TMA adsorbed on Si(100)-(2×1) with one Cl on each dimer atom (coverage 0.85 per nm², intact) was studied in ωB97M-V//r²SCAN+rVV10 (remark: not checked against measurements; at best metastable, as a reacted form is lower in r2SCAN+rVV10), where its E(adsorbate/surface) − E(surface) − ½E(Al2Me6) equals 0.07 eV. Within ωB97M-V//r²SCAN+rVV10, AlMe3 adsorbed on GaN(0001), with three F for every four top Ga atoms (coverage 0.95 per nm², intact) (remark: not checked against measurements; the slab has an unscreened polarization field; at best metastable, as a reacted form is lower in r2SCAN+rVV10; a bond of the surface opens) is found to have an E(adsorbate/surface) − E(surface) − ½E(Al2Me6) of -2.92 eV. Within ωB97M-V//r²SCAN+rVV10, AlMe2Cl adsorbed on bare amorphous HfO2 (coverage 0.84 per nm², intact) (remark: not checked against measurements; one small patch, and a learned potential made the glass) is found to have an E_ad with ½ E([AlMe2Cl]2) as the gas-phase reference of -2.67 eV. Within RPBE on rescaled rev-vdW-DF2 geometries, surface-bound atomic phosphorus on tungsten (110) (1.8 P atoms/nm², most stable site) (remark: the same calculation in rev-vdW-DF2 missed its lab check on pure metals) is found to have a phosphorus adsorption energy ΔE_ads referenced to PH3(g) − 3/2 H2(g) (negative values are exothermic) of -2.25 eV.